First-principles data

With r2SCAN + SOC, we obtain for Sr₃Ce₂ThN₆ (C2/m, #12) a VB spin splitting of 0.00 meV, a valence-band spin-splitting coefficient α of 0.00 eV Å, a spin splitting Δ_CB of 0.00 meV and a spin-splitting parameter α of the conduction band of 0.00 eV Å.
Calculations on Ba3SmRhO6 (R-3c) with r²SCAN yield a hole eff. mass (ab plane) of 7.0 m0 and a hole effective mass along the c axis of 5.7 m0.
With r²SCAN, we obtain for ordered In₀.₇₅Ga₀.₂₅ (Imm2, #44) a ⟨q_Bader⟩(In) of 0.05 e and a ⟨q_Bader⟩(Ga) of -0.16 e.
With r²SCAN, we obtain for Ca₂AlRhO₆ (C2/m, #12) a Rh atomic magnetic moment μ(Rh) of 0.85 μB.
With r2SCAN+U+rVV10, we obtain for Cs3CuMn2Cl9 (C2/m) a 5p orbital population per Cs atom (occupied states) of 6.0, a cesium 5p band centre (filled states only, valence band top at zero) of -6.40 eV, a 3d orbital population per Cu atom (occupied states) of 9.4, a copper 3d band centre (filled states only, valence band top at zero) of -1.90 eV, a 3d orbital population per Mn atom (occupied states) of 5.2 and a manganese 3d band centre (filled states only, valence band top at zero) of -3.08 eV.
With r2SCAN+U, we obtain for MgFeF₆ (P1̄, #2) a minimum Fe–F interatomic distance of 1.80 Å and a minimum Mg–F interatomic distance of 1.92 Å.
With r²SCAN, we obtain for La3Cu3Au (Imm2) a mean atomic volume of 24.2 Å^3/atom.
Calculations on Pb₂PtNpO₆ (C2/m, #12) with r²SCAN yield an energy offset ΔE to the next same-spin valence band of 0.19 eV.